DFT results

Mg2CdSnSe4 (C2) by hybrid DFT (HSE06) -> density of states within about 0.4 eV of the Fermi level 0.039 states/eV per atom
NbVB2 (Amm2) by AM05 -> density of states within about 0.4 eV of the Fermi level 0.302 states/eV per atom
triclinic W6Mo3Cr3C7N5 (No. 1) by DFT (r2SCAN) -> density of states within about 0.4 eV of the Fermi level 0.322 states/eV per atom
cubic Mn2Co21B6 (No. 225), at p = 1.5 GPa by DFT (r2SCAN) -> density of states within about 0.4 eV of the Fermi level 0.925 states/eV per atom, spin polarisation near the Fermi level -53.71 %, largest spin moment on one atom 3.520 μB
trigonal ordered HfTaS2.5Se1.5 (No. 156), at p = 6 GPa by HSE06+D3(BJ) -> density of states within about 0.4 eV of the Fermi level 0.257 states/eV per atom
VSn3Se8 (P-3m1) by rMGGAC -> density of states within about 0.4 eV of the Fermi level 0.272 states/eV per atom, spin polarisation near the Fermi level 79.16 %, largest spin moment on one atom 1.704 μB
CoGaGe (Pnma), -2.25% biaxial strain in the (001) plane, other dimensions held by DFT (LDA) -> density of states within about 0.4 eV of the Fermi level 0.575 states/eV per atom
monoclinic HfZn3AlGa2 (No. 15) by hybrid DFT (HSE06) -> density of states within about 0.4 eV of the Fermi level 0.217 states/eV per atom
monoclinic AuZn5 (No. 11), under biaxial strain of -2.25% in the (010) plane by DFT (LDA) -> density of states within about 0.4 eV of the Fermi level 0.254 states/eV per atom
tetragonal Cu9In2Ge (No. 123), (110) biaxial strain, ε∥ = +2%, ε⊥ = 0 by DFT (PBEsol) -> density of states within about 0.4 eV of the Fermi level 0.317 states/eV per atom, energy relative to the unstrained cell 8.990 meV/atom, mean in-plane stress, positive in tension 5.539 GPa
TaMo3O8 (R-3) by DFT (r2SCAN) -> density of states within about 0.4 eV of the Fermi level 0.254 states/eV per atom, spin polarisation near the Fermi level 99.30 %
monoclinic Fe10InSn (No. 12) by WC -> density of states within about 0.4 eV of the Fermi level 0.871 states/eV per atom, spin polarisation near the Fermi level -24.49 %, largest spin moment on one atom 2.564 μB
Nb2Ni5Pd5 (Pmmm) by WC -> density of states within about 0.4 eV of the Fermi level 0.840 states/eV per atom
orthorhombic ordered SnS0.5Se1.5 (No. 25) by hybrid DFT (HSE06) -> density of states within about 0.4 eV of the Fermi level 0.161 states/eV per atom
NpSi3 (P4/mmm), +0.8% biaxial strain in the (001) plane by hybrid DFT (HSE06) -> density of states within about 0.4 eV of the Fermi level 0.428 states/eV per atom, largest spin moment on one atom 3.233 μB, energy relative to the unstrained cell 1.845 meV/atom, mean in-plane stress, positive in tension 1.891 GPa
trigonal ordered TiSe0.5S0.5 (No. 164) by vdW-DF-cx -> density of states within about 0.4 eV of the Fermi level 0.687 states/eV per atom
monoclinic Rh6PdCu (No. 12), under biaxial strain of -0.75% in the (001) plane by HISS -> density of states within about 0.4 eV of the Fermi level 0.773 states/eV per atom
rhombohedral Lu2Fe17 (No. 166) by DFT (r2SCAN) -> density of states within about 0.4 eV of the Fermi level 0.575 states/eV per atom, spin polarisation near the Fermi level -36.74 %, largest spin moment on one atom 2.707 μB
hexagonal SrRuO3 (monostrontium ruthenate) (No. 194) by BEEF-vdW -> density of states within about 0.4 eV of the Fermi level 0.650 states/eV per atom
trigonal TaWS2Te2 (No. 156), under biaxial strain of -1.2% in the (0001) plane by rev-vdW-DF2 (remark: doubtful: the average over energy may be far from the value at the Fermi level itself, and can even change the other way) -> density of states within about 0.4 eV of the Fermi level 0.524 states/eV per atom
monoclinic Ag2Sb2MnSe6 (No. 12) by hybrid DFT (HSE06) -> density of states within about 0.4 eV of the Fermi level 0.307 states/eV per atom, spin polarisation near the Fermi level 26.37 %, largest spin moment on one atom 4.490 μB
tetragonal UPt2In (No. 139) by PBEsol+SOC -> density of states within about 0.4 eV of the Fermi level 1.479 states/eV per atom, largest spin moment on one atom 0.650 μB, largest orbital moment on one atom, in size 0.752 μB
Ta2Pt2Se5Te3 (P3m1) by DFT (LDA) -> density of states within about 0.4 eV of the Fermi level 0.481 states/eV per atom
Ba5V5O14 (P-3m1), +1.5% biaxial strain in the (0001) plane by DFT (r2SCAN) -> density of states within about 0.4 eV of the Fermi level 0.269 states/eV per atom, spin polarisation near the Fermi level 96.27 %, largest spin moment on one atom 2.041 μB
trigonal ordered SnS0.2SeTe0.8 (No. 156), (0001) biaxial strain, ε∥ = +2%, ε⊥ = 0 by HSE06+D3(BJ) -> density of states within about 0.4 eV of the Fermi level 0.124 states/eV per atom
rhombohedral Ti3GaVSe8 (No. 160) by DFT (r2SCAN) -> density of states within about 0.4 eV of the Fermi level 0.256 states/eV per atom, spin polarisation near the Fermi level -44.14 %, largest spin moment on one atom 1.873 μB
IrAlO4 (Cmmm) by HSEsol -> density of states within about 0.4 eV of the Fermi level 0.284 states/eV per atom
hexagonal As3Se3O (No. 176) by WC (remark: doubtful) -> density of states within about 0.4 eV of the Fermi level 0.246 states/eV per atom
C14 ZrMn2 (P63/mmc), no spin by DFT (PBEsol) -> density of states within about 0.4 eV of the Fermi level 1.386 states/eV per atom, energy relative to the ferromagnetic start 2.86 meV per Mn atom
hexagonal MgNi2Te3 (No. 182), under biaxial strain of +0.8% in the (0001) plane by hybrid DFT (HSE06) -> density of states within about 0.4 eV of the Fermi level 0.418 states/eV per atom, energy relative to the unstrained cell 0.901 meV/atom, mean in-plane stress, positive in tension 0.898 GPa
monoclinic CoNi2Cu3Al6 (No. 6) by DFT (LDA) -> density of states within about 0.4 eV of the Fermi level 0.318 states/eV per atom, largest spin moment on one atom 0.000 μB
tetragonal GdSn3 (No. 123), ε_[110] = -1.5%, uniaxial by DFT (LDA) -> density of states within about 0.4 eV of the Fermi level 0.467 states/eV per atom, largest spin moment on one atom 7.277 μB